Computed values

* amorphous 50Ta₂O₅·50Y₂O₃: r2SCAN with HSE06's shift (remark: a learned potential made the glass) calculated Tauc bandgap Eg 4.93 eV, refractive index n at λ = 633 nm 2.061
* amorphous Zr58Ta30Nb12 oxide: r2SCAN with HSE06's shift (remark: a learned potential made the glass) calculated Tauc bandgap Eg 4.58 eV, refractive index n at λ = 633 nm 2.185